{"formula": "CHCHCCCH* fragmentation step giving CHCHC* + CHC* on a NiSi(111) slab with an Ni/Si mixed termination", "xc": "RPBE//rev-vdW-DF2", "remark": "not checked against measurements", "reaction energy for separately adsorbed reactants and products [eV]": 0.55}
{"formula": "silicon dangling bond (three carbon neighbors) with added oxygen near the interface between SiO₂ and the polar faces of 4H-SiC", "case": "Si-face (0001) 4H-SiC under study at interface 1 with SiO₂, defect depth 0.8 Å in the 4H-SiC", "xc": "HSE", "remark": "one site in one model", "integrated spin density in charge state 0 [μ_B]": 1, "shortest interatomic distance from the O atom to a bonded neighbour, Si, charge state 0 [Å]": 1.63, "IAO charge of the O atom, charge state 0 [e]": -0.56, "maximum Hirshfeld spin moment on a single atom (O), charge state 0 [μ_B]": 0.71}
{"formula": "glassy InGaZnO₄", "case": "O atom (neighbours Ga at 1.82 Å (which has 4 O), Zn at 1.91 Å (4 O), Zn at 2.01 Å (4 O); 3.04 Å from the defect) at an O vacancy holding one H (charge +1; as H on metal; the missing O was bonded to 1 Ga and 3 Zn; nearest metals Zn at 1.8 Å, Zn at 1.9 Å, Zn at 2.6 Å, Ga at 3.0 Å and In at 3.4 Å)", "xc": "HSE06 ΔSCF on r2SCAN geometries", "remark": "not checked against measurements; a learned potential made the glass; without the cell's charged background, about 0.2 eV higher per unit of positive charge", "EB(O 1s) − ⟨EB(O 1s, defect-free film)⟩ [eV]": -0.46}
{"formula": "Ag", "sg": "Fm3̄m", "case": "unsupported (111) film with a thickness of 3.08 nm, made, 13-atomic-layer-thick film", "xc": "PBEsol + non-self-consistent spin-orbit coupling on rescaled r2SCAN geometries", "density of states at the Fermi level [states/(eV atom)]": 0.277}